DFT results

According to DFT-r2SCAN, F at the Cu Σ11 (113) symmetric tilt GB with [1-10] tilt axis (fcc) (most favorable segregation site, 1 solute per 0.85 nm²) has a nearest Cu neighbour distance from the F solute of 2.09 angstrom, a Q_Bader(F solute) of -0.76 e and a Voronoi volume of the F solute of 12.1 Å^3.